Sn2CoMn [#225], biaxially strained by -1.6% in the (111) plane
functional: WC
remark: not the ground state
net magnetic moment: 0.75 μB/atom

CrTi4C5 [#166], biaxially strained by -0.5% in the (0001) plane
functional: LAK
net magnetic moment: 0.16 μB/atom

CrWTaN3 [#156]
functional: DFT-HSE06
net magnetic moment: 0.35 μB/atom

Cu2Cl3 [#167]
functional: revPBE
net magnetic moment: 0.04 μB/atom

CoRu [#156], biaxially strained by +1% in the (0001) plane
functional: DFT-PBEsol
net magnetic moment: 0.55 μB/atom

B2 ZrCu
functional: DFT-PBEsol
remark: doubtful
net magnetic moment: 0.08 μB/atom

Ni4Pd3 [#160], spin-polarized, FM
functional: DFT (LDA)
net magnetic moment: 0.49 μB/atom

Mn3W2Si [#194], uniaxial [0001] strain of -2.4%
functional: DFT-PBEsol
net magnetic moment: 0.62 μB/atom

MnBiO2F2 [#15]
functional: PBE+U
net magnetic moment: 0.67 μB/atom

VZrS4 [#187], biaxially strained by +0.5% in the (0001) plane
functional: PBE+D3(BJ)
net magnetic moment: 0.13 μB/atom

Co2SiGe [#123], +2% strain along the [110] axis, no transverse cell relaxation
functional: vdW-DF2
net magnetic moment: 0.34 μB/atom

CdCoO2 [P-4m2], +1% uniaxial strain along [110], other dimensions held
functional: DFT-PBE
net magnetic moment: 0.00 μB/atom

FeMoPPb [#6]
functional: DFT-PBE
net magnetic moment: 0.24 μB/atom

MnGeS2 [#12], biaxially strained by -0.5% in the (001) plane
functional: WC
net magnetic moment: 0.00 μB/atom

Zn2Cu5Mn4Sr [#127]
functional: DFT-PBE
net magnetic moment: 1.19 μB/atom

RuZrSr2O6 [#123], uniaxial [001] strain of -1.5%
functional: DFT-PBEsol
remark: doubtful
net magnetic moment: 0.03 μB/atom